At the ωB97M-V/SMD//B3LYP-D4 level, the first transition state in the aqueous cleavage of the Si-O bond of Si(OSiH3)3-OH (a cluster model of SiO2) by water (helped by HF) (3 further explicit waters, etchant at 1 mol/L, associative path; at this point: Si-O forms and 3 H transfers) shows a Wiberg bond order (WBO) of the silicon–oxygen bond to the leaving group of 0.59, an intrinsic atomic orbital partial charge on the central silicon atom of 1.88 e, a partial charge on the leaving oxygen from intrinsic atomic orbital analysis of -0.75 e and a bond order (Wiberg) of the nascent Si–O bond of 0.47. According to ωB97M-V/SMD//B3LYP-D4, the second transition state in the aqueous cleavage of the Si-O bond of Si(OH)2F-OH by water (3 further explicit waters, in pure water, associative path; at this point: 2 H transfers) has a Wiberg bond order (WBO) of the silicon–oxygen bond to the leaving group of 0.71, an intrinsic atomic orbital partial charge on the central silicon atom of 1.91 e and a partial charge on the leaving oxygen from intrinsic atomic orbital analysis of -0.92 e.